Calculated properties

According to PBEsol, tetragonal Mn3Co3GaGe (space group P4mm) (+2% strain along [001], no Poisson relaxation) has an average nearest-neighbor distance of 2.450 angstrom, a min. Co–1NN distance of 2.428 angstrom and a distance from cobalt to the furthest atom in its first coordination sphere of 2.697 angstrom.
According to PBE, wurtzite BP (space group P6_3mc) (+2% biaxial strain in (0001), no Poisson relaxation) has an average nearest-neighbor distance of 1.993 angstrom, a min. P–1NN distance of 1.993 angstrom and a distance from phosphorus to the furthest atom in its first coordination sphere of 1.995 angstrom.
At the r2SCAN level, orthorhombic YScAlN3 (space group Imm2) (+3.6% biaxial strain in (001), no Poisson relaxation) shows an average nearest-neighbor distance of 2.204 angstrom, a min. Sc–1NN distance of 2.199 angstrom and a distance from scandium to the furthest atom in its first coordination sphere of 2.420 angstrom.
At the PBE level, cubic AlSb (space group Fm-3m) (fixed InSb cell) shows an average nearest-neighbor distance of 3.063 angstrom and a mean Al-site bond distance (CN = 6) of 3.063 angstrom.
At the r2SCAN level, ZrTi3Re8 (space group P3m1) (+6.75% shear strain between [11-20] and [1-100]) shows an average nearest-neighbor distance of 2.642 angstrom, a min. Ti–1NN distance of 2.897 angstrom and a distance from titanium to the furthest atom in its first coordination sphere of 3.212 angstrom.
At the PBEsol level, a freestanding sheet of BiSbN2F2 shows an average nearest-neighbor distance of 2.066 angstrom, a height difference Δz between the highest and lowest atoms of 4.690 angstrom, a unit-cell parameter a of 5.495 angstrom, a lattice parameter b of 5.526 angstrom and a mean Sb-site bond distance (CN = 4) of 2.019 angstrom.
According to PBEsol, orthorhombic ordered Ge0.1Si0.9 (space group Imm2) (sheared by +6.75% between the [100] and [001] axes) has an average nearest-neighbor distance of 2.332 angstrom, a min. Ge–1NN distance of 2.357 angstrom and a distance from germanium to the furthest atom in its first coordination sphere of 2.423 angstrom.
At the r2SCAN level, monoclinic In5GaSb6 (space group C2/m) (sheared by +1.2% between the [010] and [001] axes) shows an average nearest-neighbor distance of 2.962 angstrom, a min. In–1NN distance of 2.993 angstrom and a distance from indium to the furthest atom in its first coordination sphere of 3.098 angstrom.
According to rev-vdW-DF2, TaHfS2Se2 (space group P-6m2) (on the lattice of TaMoS2Se2) has an average nearest-neighbor distance of 2.547 angstrom and a mean Hf-site bond distance (CN = 6) of 2.623 angstrom.
According to PBEsol, cubic HfTa3C4 (space group Pm-3m) (fixed Ta3NbC4 cell) has an average nearest-neighbor distance of 2.221 angstrom and a mean Hf-site bond distance (CN = 6) of 2.221 angstrom.
At the PBEsol level, a freestanding sheet of Ge3S2Se4 shows an average nearest-neighbor distance of 2.474 angstrom, a height difference Δz between the highest and lowest atoms of 3.063 angstrom, a unit-cell parameter a of 3.500 angstrom, a lattice parameter b of 18.26 angstrom and a mean Ge-site bond distance (CN = 6) of 2.503 angstrom.
According to PBE, rhombohedral Zn2PbGeO6 (space group R3) (fixed Zn2SnGeO6 cell) has an average nearest-neighbor distance of 1.952 angstrom and a mean Pb-site bond distance (CN = 6) of 2.192 angstrom.